First-principles data

AlAs (F-43m) with 6.25% of the Al atoms replaced by Cd (1.4×10²¹ cm⁻³), periodic neutral impurities, r2SCAN lattice of the undoped host, spin-orbit coupling neglected
functional: HSE06 on r²SCAN geometries
remark: this method missed its lab check
calculated change in the band gap (undoped host with as many holes in jellium): 0.020 eV
optical effective mass (undoped host with as many holes in jellium): 0.554 m_e
unscreened plasma energy (undoped host with as many holes in jellium): 1.84 eV

InAlP2 (P-4m2) with S on 6.25% of the P sites (1.4×10²¹ cm⁻³), ordered alloy, periodic array of neutral dopants, at the undoped r2SCAN lattice, no spin-orbit coupling
functional: TASK on r²SCAN geometries
remark: the same calculation in HSE06 missed its lab check; the band edge that is followed isn't the host's outermost in this method
calculated change in the band gap (undoped host with as many electrons in jellium): -0.070 eV

anatase-phase TiO2 (space group I41/amd) with 1.56% of the Ti atoms replaced by Ta (4.6×10²⁰ cm⁻³), periodic neutral impurities, r2SCAN lattice of the undoped host, spin-orbit coupling neglected
functional: LAK on r²SCAN geometries
remark: the same calculation in HSE06 missed its lab check
calculated change in the band gap (undoped host with as many electrons in jellium): 0.021 eV
optical effective mass (undoped host with as many electrons in jellium): 0.802 m_e
unscreened plasma energy (undoped host with as many electrons in jellium): 0.886 eV